Calculated properties

Crystal	Symmetry	System	Method	Surface formation energy with respect to the bulk and H2 molecules [J/m²]
(100) SnSi2Ge3 surface	Pmn2_1	film thickness: 4.0 Å, termination: H	PET-OMAD-S (machine-learned potential)	0.253
hexagonal-diamond Ge	P63/mmc	(10-11) surface, 17.1 Å film, hydrogen-capped	PET-OMAD-S (machine-learned potential)	0.343